DFT results

Br2HIn (space group Immm) was studied in r²SCAN, where its crystallographic density D_x equals 4.54 g/cc and its cohesive energy equals 2.46 eV per atom.
rubidium lanthanum tantalate (space group P4/mmm) was studied in r²SCAN, where its crystallographic density D_x equals 6.87 g/cc, its decomposition energy (negative if stable) equals 14 meV per atom and its cohesive energy equals 6.88 eV per atom.
Within GGA-PBEsol, Tb2CdTl3 (space group Cmmm) is found to have a crystallographic density D_x of 11.49 g/cc and a Fermi-level density of states of 0.58 per eV per atom.
Within Boltzmann equation in PET-MAD, on a structure that the potential relaxed and DFT didn't, GeLiNO (space group Pnma) (temperature: 300) is found to have a coherence (tunnelling) conductivity normalised to total κ_L at 300 K (BTE, MLIP force constants) of 1 %, a four-phonon scattering fraction for heat-carrying phonons at 300 K (BTE, MLIP) of 6 % and a phonon mean free path at 50% cumulative lattice thermal conductivity at 300 K (BTE, machine-learning potential) of 60.5 nm.
alpha-molybdenum diboride (space group P6/mmm) was studied in r²SCAN, where its spectral bandwidth of optical hyperbolicity equals 0.00 eV, its chroma √(a*² + b*²) equals 5, its perceptual lightness L* equals 90, its a* (+ red, − green) equals -2, its b* equals 5 and its smallest eigenvalue of the plasma frequency tensor equals 8.06 eV.
Within r2SCAN, of the electrons alone, at long wavelengths, PbSiTe3 (space group Cmc2_1) is found to have an optical birefringence of 0.534 and an optical index n of 3.173.
copper(I) azide (space group I4_1/amd) was studied in r²SCAN, where its atomic volume equals 12.6 A^3/atom.
copper gallium bromide (CuGaBr4) (space group P-42c) was studied in r2SCAN+rVV10, where its V_zz(Br) equals 35.22 10²¹ V/m², its field-gradient asymmetry (V_xx − V_yy)/V_zz at the Br nucleus equals 0.64, its ⁷⁹Br NQR frequency equals 140.1 MHz and its ⁷⁹Br nuclear quadrupole coupling constant equals 262.9 MHz.